Calculated properties

We ran r²SCAN on BeCu2SnTe4 (I-4) and found that its lowest optical phonon frequency at Γ (imaginary shown as negative) is 59.70 cm⁻¹.

When BeCdSi2As4 (I-4) (-0.75% uniaxial strain along [001]) is calculated with TPSSh, the computed minimum vertical band gap is 1.788 eV, the strain-induced change in total energy is 0.312 meV/atom and the longitudinal stress in uniaxial tension (+) or compression (−) is -0.586 GPa.

When AlB4P3As2 (R3m) (at 3 GPa) is calculated with LDA, the volume per atom is 13.4 Å³/atom.

When Al3GaN2P2 (Cmm2) is calculated with PET-OMat-S (machine-learned potential), the bulk modulus B0 is 113 GPa.

When YCo2Si2 (I4/mmm) is calculated with HSE06, the heat of formation is -0.70 eV atom⁻¹.

When Cu2InAlOSe3 (P1) is calculated with r²SCAN (remark: without LO-TO splitting), the highest Γ-point phonon frequency is 671 cm⁻¹.

When Zr2P2TeSe (Imm2) is calculated with MS-B86bl, the volume per atom is 20.4 Å³/atom.

When Ge3Si6C (Cm) is calculated with HISS, the electron band mass is 0.28 mₑ.

When Pb2TeCl2 (C2/m) is calculated with LDA, the ω_max(Γ) of the simulation cell is 182.6 cm⁻¹.

We ran PBEsol+DMFT on lithium niobate-type MgTiO3 and found that its largest paramagnetic-state d-shell local moment at long times is 0.000 μB and its maximum short-time (τ = 0) d-shell moment is 1.171 μB.

When SrMgO2 (P4/nmm) is calculated with AK13, the computed bandgap energy is 4.60 eV.

We ran PBEsol on Na3BiSb2Te6 (C2/m) (remark: doubtful: it relaxed to a cell whose proportions differ from the given one's by over 8%) and found that its volume per atom is 31.3 Å³/atom.

When K2H2Te (C2/c) is calculated with SCAN+rVV10, the volume per atom is 26.8 Å³/atom.

We ran AM05 on Ti4Pt4In2BiSb (I-4) (+4.5% uniaxial strain along [110], other dimensions held) and found that its computed bandgap energy is 0.55 eV.

When Zr2PbGeS6Se2 (Cm) (at 3 GPa) is calculated with LAK, the computed bandgap energy is 0.66 eV.

We ran RPA@PBEsol on L10 ZnPt (P4/mmm) (remark: doubtful: it includes the strain energy of another functional's geometry) and found that its heat of formation is -0.62 eV atom⁻¹.

When CsHSe (P-1) is calculated with PBEsol, the ⟨ε∞⟩ is 3.197 and the directionally averaged long-wavelength refractive index is 1.788.

We ran PBEsol on Ca4Nb2Se9 (P6_3/m) (remark: doubtful) and found that its harmonic mean of the directional hole effective masses is 0.612 mₑ.

We ran SCAN on In3SbTe2 (P-3m1) and found that its volume per atom is 29.0 Å³/atom.

When Zr6ZnP2 (P-62m) is calculated with PET-OMat-S (machine-learned potential) (remark: without LO-TO splitting), the highest Γ-point phonon frequency is 286 cm⁻¹.

We ran TPSSh on Au2N2C2SO (Pm) (ε_biax = +3% in the (001) plane, all other strains zero) and found that its computed bandgap energy is 2.79 eV.

When Y2SiSe (P4/mmm) is calculated with HSE06, the lowest optical phonon frequency at Γ (imaginary shown as negative) is 101.0 cm⁻¹.

We ran DD-RSH-CAM+SOC on Sr4As2O (I4mm) and found that its computed bandgap energy is 1.94 eV.

We ran vdW-DF2 on In2GaP3 (P3m1) (-2.25% isotropic strain within the (0001) plane) and found that its strain-induced change in total energy is 10.17 meV/atom and its average in-plane stress (tensile positive) is -2.810 GPa.